Simulation summary

rev-vdW-DF2//r²SCAN+rVV10 run on bare W(110) surface, reaction [C2H3O2]* + HfCp2Cl2 → Cl* + [C2H3O2]Hf(C5H5)2Cl* (HfCp2Cl2 = dichlorobis(cyclopentadienyl)hafnium) at a full inhibitor layer of acetic acid (bound by AcOH → C2H3O2* + ½ H2; 7.4 per nm²), less one molecule per cell,, 1.48 nm² periodic slab model (remark: not checked against measurements; a structure isn't fully relaxed; from a constrained structure, not a true saddle; the true top may be higher) finished: transition-state energy (relative to the separated reactants) = 1.82 eV